Calculated properties

bixbyite In$_2$O$_3$, Pd$_{In}$ center, charge 0, spin 1/2, on the In site with 6 O at a mean 2.18 Å, about Ci symmetry, nucleus: In with 6 O at 2.14 to 2.24 Å, 3.35 Å from the atom with the most spin, mean of 2 alike, the higher in axial coupling's size of 2 such
functional: DFT-HSE06
remark: rough, as it's sensitive to the k-mesh; the isotropic part lacks core polarization
isotropic part of the ¹¹⁵In hyperfine interaction: -31.9 MHz
axial component of the ¹¹⁵In hyperfine tensor, (A∥ − a$_{iso}$)/2: 1.02 MHz